First-principles data

Al2NP in P3m1 | GGA-PBE | C44: 51.91 GPa | VRH Poisson's ratio: 0.284 | theoretical Vickers hardness (H_v, empirical model): 8.483 GPa | longitudinal sound speed in the polycrystalline material: 8.312 km/s | v_t (polycrystal): 4.567 km/s | elastic-constant Debye temperature T_D: 611.2 K
WMoAgAl5 in P4/mmm | PET-MAD-S 1.6 (machine-learned potential) | C44: 98.52 GPa | VRH Poisson's ratio: 0.235 | longitudinal sound speed in the polycrystalline material: 6.134 km/s | v_t (polycrystal): 3.610 km/s | elastic-constant Debye temperature T_D: 479.7 K
ordered ZnSe0.5Te0.5 in P3m1 | Stillinger-Weber (force field) | C44: 28.31 GPa | VRH Poisson's ratio: 0.316 | longitudinal sound speed in the polycrystalline material: 4.723 km/s | v_t (polycrystal): 2.448 km/s | elastic-constant Debye temperature T_D: 276.7 K
Zn5HgS6 in P3m1 | Stillinger-Weber (force field) | C44: 20.67 GPa | VRH Poisson's ratio: 0.367 | longitudinal sound speed in the polycrystalline material: 4.729 km/s | v_t (polycrystal): 2.167 km/s | elastic-constant Debye temperature T_D: 265.1 K
HfSn3S2Se6 in P3m1 | SevenNet-l3i5+D3(BJ) (machine-learned potential) | C44: 9.75 GPa | VRH Poisson's ratio: 0.277
CaPd5 in P6/mmm | CHGNet 0.3.0 (machine-learned potential) | C44: 26.63 GPa | VRH Poisson's ratio: 0.371 | longitudinal sound speed in the polycrystalline material: 4.110 km/s | v_t (polycrystal): 1.862 km/s | elastic-constant Debye temperature T_D: 235.7 K
GeBi2In2Te7 in P-3m1 | rVV10 | C44: 11.50 GPa
SnGeSi14 in P-42m | PET-MAD-S 1.6 (machine-learned potential) | C44: 62.54 GPa